DFT results

Formula & Space group & Case & Theory & Remark & Surface energy [J/m²] \\
\hline
rhombohedral LiOsO$_3$(11$\bar{2}$0) surface & R$\bar{3}$c & 10.2 Å thick film & PBE & doubtful: it includes the strain energy of another functional's geometry & 1.19 \\
CdSnSb2 & R3m & (11-20) surface, 9.4 Å film & PET-OMAD-S (machine-learned potential) & - & 0.38 \\
FeB-type YPt(010) surface & - & 6.7 Å thick film & PBE & doubtful: it includes the strain energy of another functional's geometry & 1.30 \\
tetragonal HfZr$_4$O$_{10}$(101) surface & I4/m & 8.5 Å thick film & r²SCAN & doubtful: it includes the strain energy of another functional's geometry & 1.24 \\
monoclinic GaBAl$_2$As$_2$Sb$_2$(010) surface & Cm & 10.0 Å thick film & PET-MAD-S 1.6+D3(BJ) (machine-learned potential) & - & 0.81 \\
rock-salt SnTe(001) surface & - & 12.6 Å thick film & PBE & doubtful: it includes the strain energy of another functional's geometry & 0.13 \\
C49 TiSi2 & Cmcm & (001) surface, 8.9 Å film & PW91 & doubtful: it includes the strain energy of another functional's geometry & 1.53 \\
rhombohedral PdIr(10$\bar{1}$1) surface & R$\bar{3}$m & 9.4 Å thick film & r²SCAN & doubtful: it includes the strain energy of another functional's geometry & 2.10 \\
orthorhombic ZrTiSi$_4$(110) surface & F222 & 6.4 Å thick film & LDA & doubtful: it includes the strain energy of another functional's geometry & 2.31 \\
monoclinic In$_2$Ga$_2$AlAs$_5$(010) surface & Cm & 8.2 Å thick film & PBEsol & - & 0.64 \\
TiTaAl4 & Amm2 & (010) surface, 7.9 Å film & MACE-MPA-0 (machine-learned potential) & - & 1.78 \\
rhombohedral NiFe(11$\bar{2}$0) surface & R$\bar{3}$m & 6.2 Å thick film & EAM (force field) & - & 1.86 \\
γ-TiCu(100) surface & P4/nmm & 4.6 Å thick film & PET-OMAD-S (machine-learned potential) & - & 2.32 \\
trigonal NbAlMo(11$\bar{2}$0) surface & P3m1 & 4.5 Å thick film & PET-MAD-S 1.6 (machine-learned potential) & - & 2.30 \\
orthorhombic NiGe & Pnma & (010) surface, 3.5 Å film & PBEsol & doubtful: it includes the strain energy of another functional's geometry & 1.50 \\
YScIn2N4 & Cm & (010) surface, 6.6 Å film & SevenNet-0 (machine-learned potential) & - & 1.52 \\